compound	space group	case	theory	remark	result
amorphous InGaZnO4 with a low mass density of 5.24 g cm⁻³	-	O atom (bonded to 2 Ga and 2 Zn; 3.13 Å from the defect) at an O vacancy (charge 0; the missing O was bonded to 2 Ga and 1 Zn; nearest metals Ga at 1.7 Å, Ga at 1.8 Å, Zn at 1.9 Å, Zn at 2.9 Å and Zn at 3.6 Å)	r²SCAN	such values missed their lab check; a learned potential made the glass; the sign means little, as η is near 1	¹⁷O NMR quadrupolar coupling parameter C_Q -2.11 MHz; η (EFG) 0.93
α-quartz SiO2	P3221	Tc on Si's site, in its lowest form at each charge	r²SCAN	the supercell may bias an open shell's anisotropy; not checked against measurements	formation energy shift per percent of tensile biaxial (001) strain, q = -1, at E_F = E_V -113 meV/%; strain derivative of the defect formation energy for uniaxial stress along [100] (tensile strain positive), charge state -1, E_F at the VBM, minimum over defect orientations -69 meV/%; max ∂E_form/∂ε for [100] uniaxial stress, tension positive, maximum taken over orientations, charge state q = -1, ε_F = VBM -13 meV/%